Simulation summary

- shorted metal-ferroelectric-metal structure of Pca2_1 HfO2(111) with Ru(0001) as top and bottom electrodes, 6 cation planes thick, hcp Ru strained to fit the film, abrupt single-domain model, polarization counted from cubic fluorite, polarized from bottom to top, with one O vacancy just above cation plane 5 from the bottom (by its place in the cubic fluorite), on a site that is fourfold in the bulk, one per 45 Å², neutral cell, planes counted from the interface that the polarization points away from: r2SCAN+rVV10 (remark: not checked against measurements) change in band position relative to the Fermi level in cation plane 1 on introducing the defect -0.10 eV, change in band position relative to the Fermi level in cation plane 2 on introducing the defect -0.28 eV, change in band position relative to the Fermi level in cation plane 3 on introducing the defect -0.49 eV, change in band position relative to the Fermi level in cation plane 4 on introducing the defect -0.73 eV, change in band position relative to the Fermi level in cation plane 5 on introducing the defect -0.53 eV, change in band position relative to the Fermi level in cation plane 6 on introducing the defect -0.16 eV